Simulation summary

LDA gives tetragonal YAu2 [I4/mmm] (lattice fixed to that of HfAu2) a B0 of 220 GPa.
PET-OMat-S (machine-learned potential) predicts that rhombohedral CaYS2 [R-3m] has a B0 of 71 GPa.
GGA-PBEsol gives tetragonal Ti2N2O [I4/mmm] a B0 of 180 GPa.
GGA-PBEsol gives rhombohedral In2Al5As5P2 [R3m] a B0 of 70 GPa.
MACE-MPA-0 (machine-learned potential) gives tetragonal Sc2ZrAlC [P4/mmm] a B0 of 105 GPa.
PET-OMAD-S (machine-learned potential) predicts that tetragonal ordered W0.5Mo0.5Pt [I4/mmm] has a B0 of 294 GPa.
GGA-PBEsol gives orthorhombic Sr2NiAu3Zn4 [Amm2] a B0 of 77 GPa.
r²SCAN predicts that monoclinic PdAs2 [C2/c] has a B0 of 89 GPa.